First-principles data

- ZnZrNb₂O₈ [P2, #3], antisite Nb on the Zr sublattice (Nb(Zr)): r²SCAN with HSE06 band edges classical barrier height E_b for nonradiative h⁺ capture at q = 0 4.60 eV
- Sr₂CaO₃ [P-3m1, #164], Fe atom occupying a Ca lattice site (Fe(Ca)): r²SCAN with HSE06 band edges classical barrier height E_b for nonradiative h⁺ capture at q = 0 0.52 eV
- AgBi4F13 [I-4], interstitial Bi: r²SCAN with HSE06 band edges (remark: further charges may be stable) classical barrier height E_b for nonradiative h⁺ capture at q = +2 0.60 eV
- TiGe₂O₆ [C2/c, #15], vanadium atom occupying a Ti lattice site: r²SCAN with HSE06 band edges (remark: further charges may be stable) classical barrier height E_b for nonradiative h⁺ capture at q = 0 0.62 eV
- CaZn3O4 [Cm], Ni on Zn's site, site 2a at 0.24 0 0.89: r²SCAN with HSE06 band edges (remark: further charges may be stable) classical barrier height E_b for nonradiative h⁺ capture at q = 0 0.34 eV
- Rb5LiO2Te [P4/mmm], Te on O's site: r²SCAN+rVV10 with HSE06 band edges classical energy barrier to non-radiative electron capture by the defect in charge state +1 0.24 eV, PL band maximum ħω_max for radiative capture of a CBM electron in charge state +1 0.79 eV
- monoclinic Ba₂BiTaO₆, F atom occupying an O lattice site (F(O)), 8j site at (0.03, 0.27, 0.31): r²SCAN with HSE06 band edges (remark: The perfect crystal gains by a distortion that a defect or a carrier set off in another calculation, so it is probably unstable at 0 K, and these numbers are for the undistorted form) classical barrier height E_b for nonradiative h⁺ capture at q = 0 0.34 eV
- alpha-phosphorus(V) nitride [C2/c, #15], O atom occupying a N lattice site (O(N)), at (0.13, 0.36, 0.19), Wyckoff 8f: r²SCAN with HSE06 band edges classical barrier height E_b for nonradiative h⁺ capture at q = -1 0.19 eV
- In₂AlN₃ [Cmc2₁, #36], N interstitial (Nᵢ): r²SCAN with HSE06 band edges classical energy barrier to non-radiative electron capture by the defect in charge state +2 0.32 eV
- tetragonal scheelite bismuth vanadium tetraoxide, antisite Bi on the vanadium sublattice (Bi(V)): r²SCAN with HSE06 band edges (remark: further charges may be stable) classical barrier height E_b for nonradiative h⁺ capture at q = -1 0.34 eV
- WO(P₂O₇) [C2/m, #12], O interstitial (Oᵢ): r²SCAN+rVV10 with HSE06 band edges classical energy barrier to non-radiative electron capture by the defect in charge state +1 0.18 eV
- yttrium orthoniobate [C2/m, #12], vacant O site (Va(O)), Wyck. 4i, x/a = 0.13, y/b = 0, z/c = 0.97: r²SCAN with HSE06 band edges (remark: further charges may be stable; By its imaginary polar vibration the perfect crystal would distort at 0 K, and these numbers are for the undistorted form) classical barrier height E_b for nonradiative h⁺ capture at q = +1 1.05 eV
- B-Ta2O5 [C2/c], Fe on Ta's site: r²SCAN with HSE06 band edges classical energy barrier to non-radiative electron capture by the defect in charge state -1 0.59 eV
- Ba₄TiN₄ [P-1, #2], Ba interstitial (Baᵢ): r²SCAN with HSE06 band edges (remark: further charges may be stable) classical barrier height E_b for nonradiative h⁺ capture at q = +1 0.25 eV
- bismuth scandium oxide [R3c, #161], Sn atom occupying a Bi lattice site (Sn(Bi)): r²SCAN with HSE06 band edges classical energy barrier to non-radiative electron capture by the defect in charge state 0 0.27 eV
- Hf₂ON₂ [I4/mmm, #139], Fe atom occupying a Hf lattice site (Fe(Hf)): r²SCAN with HSE06 band edges classical energy barrier to non-radiative electron capture by the defect in charge state 0 0.25 eV
- Ba6SnNb4O18 [R-3m], Nb on Sn's site: r²SCAN with HSE06 band edges (remark: further charges may be stable) classical barrier height E_b for nonradiative h⁺ capture at q = 0 4.98 eV
- strontium orthogermanate [P2₁/c, #14], As atom occupying a Ge lattice site (As(Ge)): r²SCAN with HSE06 band edges classical barrier height E_b for nonradiative h⁺ capture at q = -1 0.35 eV
- Rh2O3(II)-type diindium trioxide, vanadium atom occupying an In lattice site: r²SCAN with HSE06 band edges (remark: further charges may be stable) classical barrier height E_b for nonradiative h⁺ capture at q = +1 0.55 eV
- N-diniobium pentoxide [C2/m, #12], vacant O site (Va(O)), Wyck. 4i, x/a = 0.3, y/b = 0, z/c = 0.78: r²SCAN with HSE06 band edges (remark: further charges may be stable; By its imaginary polar vibration the perfect crystal would distort at 0 K, and these numbers are for the undistorted form) classical barrier height E_b for nonradiative h⁺ capture at q = +1 0.55 eV
- Li₅ReO₆ [C2/m, #12], Zn atom occupying a Li lattice site (Zn(Li)), 4g site at (0, 0.32, 0): r²SCAN with HSE06 band edges (remark: further charges may be stable) classical barrier height E_b for nonradiative h⁺ capture at q = 0 1.10 eV
- CaTiSiO5 [C2/c], Nb on Ti's site: r²SCAN with HSE06 band edges (remark: further charges may be stable) classical barrier height E_b for nonradiative h⁺ capture at q = 0 2.38 eV
- Ti(SeO₃)₂ [P2₁/c, #14], Nb atom occupying a Ti lattice site (Nb(Ti)): r²SCAN with HSE06 band edges (remark: further charges may be stable) classical barrier height E_b for nonradiative h⁺ capture at q = 0 2.43 eV
- KNaLaNbO₅ [P4/nmm, #129], Ba atom occupying a K lattice site (Ba(K)): r²SCAN with HSE06 band edges (remark: further charges may be stable) classical barrier height E_b for nonradiative h⁺ capture at q = 0 2.15 eV
- Mg2TaN3 [C2/m], W on Ta's site: r²SCAN with HSE06 band edges (remark: further charges may be stable) classical barrier height E_b for nonradiative h⁺ capture at q = 0 0.62 eV
- Ba3Sr3Sb2N2 [P63/mmc], C on N's site: r²SCAN+rVV10 with HSE06 band edges classical barrier height E_b for nonradiative h⁺ capture at q = -1 0.26 eV, photoluminescence peak energy for radiative recombination of a valence-band hole with the defect in charge state -1 0.58 eV
- thoreaulite (SnTa₂O₆), Ta interstitial (Taᵢ): r²SCAN with HSE06 band edges classical barrier height E_b for nonradiative h⁺ capture at q = +4 0.58 eV
- SrZn₂O₃ [Immm, #71], Co atom occupying a Zn lattice site (Co(Zn)): r²SCAN with HSE06 band edges (remark: further charges may be stable) classical barrier height E_b for nonradiative h⁺ capture at q = 0 0.13 eV
- Li3Zn2SbO6 [C2/m], W on Sb's site: r²SCAN with HSE06 band edges classical barrier height E_b for nonradiative h⁺ capture at q = 0 1.39 eV
- Bi₂MgO₄ [C2/m, #12], antisite Bi on the Mg sublattice (Bi(Mg)): r²SCAN with HSE06 band edges (remark: further charges may be stable) classical energy barrier to non-radiative electron capture by the defect in charge state +3 0.09 eV
- hexagonal BaTiO3 [P63/mmc], interstitial Ti: r²SCAN with HSE06 band edges (remark: further charges may be stable; The perfect crystal gains by a distortion that a defect or a carrier set off in another calculation, so it is probably unstable at 0 K, and these numbers are for the undistorted form) classical barrier height E_b for nonradiative h⁺ capture at q = +3 1.65 eV
- BaGa₂Ge₂O₈ [P2₁/c, #14], Sb atom occupying a Ge lattice site (Sb(Ge)), reduced coordinates (0.44, 0.7, 0.07), position 4e: r²SCAN with HSE06 band edges classical barrier height E_b for nonradiative h⁺ capture at q = 0 0.52 eV